We ran HSE06 hybrid DFT on the point defect Ge_N in beta-Si3N4 (charge +2, spin 1/2, on the N site with 3 Si at a mean 1.73 Å, about C1 symmetry, nucleus: Si with 3 N at 1.68 to 1.70 Å and 1 Ge at 2.35 Å, 2.35 Å from the atom with the most spin) (remark: this charge is never the stable one) and found that its net spin on the atom (in its Voronoi cell) is 0.153 electrons, its net s spin on the atom (in its PAW sphere) is 0.007 electrons, its net p spin on the atom (in its PAW sphere) is 0.043 electrons and its net d spin on the atom (in its PAW sphere) is 0.029 electrons.

When the C_Si-C_i complex in Si-I (charge 0, spin 1, about D2d symmetry, nucleus: Si with 4 Si at 2.35 to 2.36 Å, 9.24 Å from the atom with the most spin, mean of 8 alike) is calculated with r²SCAN on HSE06 geometries, the net spin on the atom (in its Voronoi cell) is 0.004 electrons.

We ran r²SCAN on HSE06 geometries on the C_Si-P_Si complex in quartz (SiO2) (space group P3_221) (charge 0, spin 1/2, about C1 symmetry, nucleus: P with 4 O at 1.45 to 1.58 Å, part of the defect, 4.01 Å from the atom with the most spin) (remark: this charge is never the stable one) and found that its net spin on the atom (in its Voronoi cell) is 0.000 electrons.

We ran HSE06 hybrid DFT on the point defect Ni_Hf in m-HfO2 (charge +1, spin 1/2, about C1 symmetry, nucleus: Ni with 6 O at 1.84 to 2.06 Å, part of the defect, 1.95 Å from the atom with the most spin) (remark: a lower, rearranged state exists; the ground state is unsure) and found that its net spin on the atom (in its Voronoi cell) is -0.048 electrons, its net s spin on the atom (in its PAW sphere) is -0.003 electrons, its net p spin on the atom (in its PAW sphere) is -0.005 electrons and its net d spin on the atom (in its PAW sphere) is -0.041 electrons.

We ran DD-PBE0 on HSE06 geometries on the B_C-B_C complex in 4H-SiC (4H polytype, charge -1, spin 1/2, on the quasi-cubic site of C and the quasi-cubic site of C, about Cs symmetry, nucleus: Si with 4 C at 1.88 to 1.89 Å, 4.78 Å from the atom with the most spin, mean of 2 alike) and found that its net spin on the atom (in its Voronoi cell) is 0.008 electrons.

When the N_O-Si_Ga complex in InGaZnO4 (space group P2/m) (Ga and Zn ordered in rows, charge +1, spin 1/2, on the O site with 2 Ga and 2 Zn at a mean 2.03 Å, about C1 symmetry, nucleus: In with 6 O at 2.13 to 2.28 Å, 3.26 Å from the atom with the most spin) is calculated with HSE06 hybrid DFT, the net spin on the atom (in its Voronoi cell) is -0.002 electrons, the net s spin on the atom (in its PAW sphere) is -0.001 electrons and the net p spin on the atom (in its PAW sphere) is -0.001 electrons.

When Cu on Hf's site in HfZrO4 (space group Pc) (polar orthorhombic phase, Hf and Zr in alternate (001) planes, charge +2, spin 3/2, about C1 symmetry, nucleus: Hf with 7 O at 2.04 to 2.21 Å, 3.64 Å from the atom with the most spin) is calculated with r²SCAN on HSE06 geometries (remark: a lower, rearranged state exists), the net spin on the atom (in its Voronoi cell) is -0.018 electrons.

When the B_Ge-Va_Ge complex in diamond-cubic Ge (at the measured lattice, charge 0, spin 1/2, about Cs symmetry, nucleus: Ge with 3 Ge at 2.45 to 2.47 Å, with the most spin) is calculated with HSE06 hybrid DFT (remark: sensitive to the k-mesh), the net spin on the atom (in its Voronoi cell) is 0.434 electrons, the net s spin on the atom (in its PAW sphere) is 0.052 electrons, the net p spin on the atom (in its PAW sphere) is 0.189 electrons and the net d spin on the atom (in its PAW sphere) is -0.001 electrons.